Computed values

r²SCAN+rVV10 run on a single Ti adatom on Ag(111) under 3% of biaxial compression finished: nearest Ag neighbor distance at the minimum-energy binding site = 2.73 angstrom, height above the topmost atom of the clean surface at the most stable adsorption site = 2.12 angstrom, q_Bader at the most stable adsorption site = 0.83 e, Hirshfeld spin moment (absolute value) of the adsorbed atom at its global-minimum adsorption site = 2.46 μ_B, energy of the hcp hollow relative to the fcc hollow = -0.002 eV